Crystal	Space group	System	Theory	Remark	Electron work function [eV]	observed
Rh	R-3m	(0001) surface, 4.4 Å film	rev-vdW-DF2	-	5.51	Rh (fcc, Fm-3m): work function 4.98 eV (298 K)
Nb5Pd4As4	I4/m	(110)-oriented surface, t_film = 22.2 Å	PBEsol	-	4.28	-
CuIn	I4/m	(100)-oriented surface, t_film = 14.1 Å	HSE06	-	4.12	-
Ta3W4Mo2	P-3m1	(0001)-oriented surface, t_film = 16.5 Å	PBEsol	-	3.76	-
PdPt2NiGe2	P3m1	(11-20)-oriented surface, t_film = 4.0 Å	HSE06	-	4.85	-
Fe3Pt2	I4/mmm	(101) surface, 7.9 Å film	PBEsol	-	4.74	-
Sr6SiSn2	P-62m	(10-10)-oriented surface, t_film = 14.9 Å	HISS	-	2.31	-
ZrNbCAs	P-3m1	(11-20)-oriented surface, t_film = 6.7 Å	optB88-vdW	doubtful: the differences between the cells may be largely numerical noise or rounding	4.18	-